Simulation summary

When Ir7In (space group Fm-3m) is calculated with r2SCAN, the lowest optical phonon at the zone centre (negative if imaginary) is 84.90 cm⁻¹.

We ran PBEsol on CaCu2GaGe (space group I4mm) and found that its lowest optical phonon at the zone centre (negative if imaginary) is 45.98 cm⁻¹, its resistivity from phonons at 300 K (in the basal plane) is 22.59 μΩ cm, its resistivity from phonons at 300 K (along c) is 14.37 μΩ cm, its electron-phonon coupling constant λ is 0.601 and its electrons' mean free path at 300 K is 5.981 nm.

When CsGaHP (space group P3m1, #156) is calculated with r2SCAN, the lowest optical phonon at the zone centre (negative if imaginary) is 71.75 cm⁻¹, the mean electronic relative permittivity is 6.258 and the long-wavelength refractive index (mean over directions) is 2.502.

We ran HSE06 on RhSn<sub>2</sub> (space group Fm-3m, #225) and found that its lowest optical phonon at the zone centre (negative if imaginary) is 142.9 cm⁻¹.

When AgF<sub>6</sub>S (space group Fm-3m, #225) is calculated with PET-MAD-S 1.6 (machine-learned potential), the lowest optical phonon at the zone centre (negative if imaginary) is -27.91 cm⁻¹.

When F<sub>2</sub>Se<sub>2</sub>Sr<sub>2</sub>Zn (space group P-4m2, #115) (using the Sr<sub>2</sub>ZnTe<sub>2</sub>F<sub>2</sub> cell parameters) is calculated with HSE06, the lowest optical phonon at the zone centre (negative if imaginary) is 38.42 cm⁻¹.

We ran PBEsol on Ga<sub>2</sub>LaPd<sub>2</sub>Sc (space group P-3m1, #164) and found that its lowest optical phonon at the zone centre (negative if imaginary) is 76.89 cm⁻¹, its resistivity from phonons at 300 K (in the basal plane) is 44.25 μΩ cm, its resistivity from phonons at 300 K (along c) is 43.20 μΩ cm, its electron-phonon coupling constant λ is 0.555 and its electrons' mean free path at 300 K is 4.175 nm.

When ordered In<sub>0.25</sub>Ga<sub>0.5</sub>Al<sub>0.25</sub> (space group R-3m, #166) is calculated with PBEsol, the lowest optical phonon at the zone centre (negative if imaginary) is 12.75 cm⁻¹.

When Mo2Cr3Fe (space group R-3m) is calculated with HSE06, the lowest optical phonon at the zone centre (negative if imaginary) is 103.7 cm⁻¹.

We ran PBEsol on C<sub>3</sub>Ca<sub>3</sub>Se (space group Cmmm, #65) (uniaxial ε_[010] = +1.5%, ε<sub>⊥</sub> = 0) and found that its lowest optical phonon at the zone centre (negative if imaginary) is 49.02 cm⁻¹.

When YAl3Si2O10 (space group Pnn2) is calculated with r2SCAN, the lowest optical phonon at the zone centre (negative if imaginary) is -190.4 cm⁻¹, the mean electronic relative permittivity is 2.768 and the long-wavelength refractive index (mean over directions) is 1.664.

When ordered Ge<sub>0.6</sub>Si<sub>0.4</sub> (space group R-3m, #166) is calculated with GFN1-xTB (tight binding), the lowest optical phonon at the zone centre (negative if imaginary) is 44.46 cm⁻¹.

We ran r2SCAN on AgSe<sub>2</sub>Y (space group P2/m, #10) and found that its lowest optical phonon at the zone centre (negative if imaginary) is 48.13 cm⁻¹, its mean electronic relative permittivity is 6.971 and its long-wavelength refractive index (mean over directions) is 2.640.

When InGaBi2S2 (space group Cm) (+1.12% shear strain between [001] and [010]) is calculated with SevenNet-0+D3(BJ) (machine-learned potential), the lowest optical phonon at the zone centre (negative if imaginary) is 23.08 cm⁻¹.

We ran PET-MAD-S 1.6 (machine-learned potential) on GaO<sub>4</sub>V (space group I-4, #82) (external pressure of 2 GPa) and found that its lowest optical phonon at the zone centre (negative if imaginary) is 128.4 cm⁻¹.

When ordered Hg<sub>0.5</sub>Cd<sub>0.5</sub>S<sub>0.5</sub>Te<sub>0.5</sub> (space group R3m, #160) is calculated with PET-MAD-S 1.6 (machine-learned potential), the lowest optical phonon at the zone centre (negative if imaginary) is 24.72 cm⁻¹.